Calculated properties

- Hf5ZrN6 [P-62m]: DFT-PBE (remark: without LO-TO splitting) highest Γ-point phonon frequency 631 cm-1
- Bi2Sb4Te9 [Cm]: MACE-MPA-0+D3(BJ) (machine-learned potential) (remark: without LO-TO splitting) highest Γ-point phonon frequency 171 cm-1